{"compound": "CoSn(10-10) [P6/mmm]/Ge₂As₂Te₅(0001) [P-3m1] stack", "method": "r2SCAN+rVV10", "remark": "this method failed a lab check: work of separation", "interface separation energy [J m⁻²]": 1.07}
{"compound": "Pb(100) [Fm-3m]/K₂MgH₄(001) [I4/mmm] stack", "method": "r2SCAN+rVV10", "remark": "this method failed a lab check: work of separation", "interface separation energy [J m⁻²]": 0.351}
{"compound": "Ti₂N(110) [P4₂/mnm]/AlTi₄N₃(0001) [P6₃/mmc] stack", "method": "r2SCAN+rVV10", "interface separation energy [J m⁻²]": 3.67, "d_min (film–substrate) [Å]": 2.53, "contact potential difference (CPD) [eV]": -1.40}
{"compound": "Hf(10-11) [P6₃/mmc]/Cu₂ZnSiTe₄(103) [I-42m] stack", "method": "r2SCAN+rVV10", "remark": "this method failed a lab check: work of separation", "interface separation energy [J m⁻²]": 2.62}
{"compound": "Pb(100) [Fm-3m]/As₂S₃(010) [P2₁/c] stack", "method": "r2SCAN+rVV10", "remark": "this method failed a lab check: work of separation", "interface separation energy [J m⁻²]": 0.400}
{"compound": "GaP(100) [F-43m]/TiO₂(112) [I4₁/amd] stack", "method": "r2SCAN+rVV10", "interface separation energy [J m⁻²]": 1.43, "d_min (film–substrate) [Å]": 1.94, "interfacial dipole shift [eV]": 0.515}
{"compound": "Ba₂ZrS₄(001) [I4/mmm]/FeSe₂(010) [Pnnm] stack", "method": "r2SCAN+rVV10", "interface separation energy [J m⁻²]": 0.534, "d_min (film–substrate) [Å]": 2.66, "interfacial dipole shift [eV]": -1.31}
{"compound": "ThCu₂P₂(0001) [P-3m1]/GaAs(111)B [F-43m] stack", "method": "r2SCAN+rVV10", "interface separation energy [J m⁻²]": 1.34, "d_min (film–substrate) [Å]": 2.39, "interfacial dipole shift [eV]": -0.0640}